{"formula": "aqueous-phase [Fe(C₅HF₆O₂)(H₂O)₄]2+", "case": "octahedral, sextet, ligand bound by 2 carbonyl O; ligand, in any protonation state: hexafluoroacetylacetonate", "xc": "B3LYP-D4/C-PCM with 12 explicit outer waters", "mean bond length from Fe to the ligand's carbonyl O [Å]": 2.042, "average Fe–OH₂ bond length [Å]": 2.027, "count of donated hydrogen bonds to outer-sphere water": 8, "number of hydrogen bonds accepted from outer-sphere water molecules": 1}